Simulation summary

Crystal & System & Theory & Remark & Maximum Cl recoil energy in the slab [eV] \\
\hline
Si0.5Ge0.5(100)-(2×1), with one Cl on each dimer atom & one impact of a neutral 25 eV Kr atom, incident along the normal, aimed at a point 0.1 Å from the highest Si atom, on a line that passes 0.64 Å from Cl 1.9 Å above the top and 0.10 Å from Si at the top, slab at 0 K & r²SCAN molecular dynamics & one trajectory, not a mean & 13.83 \\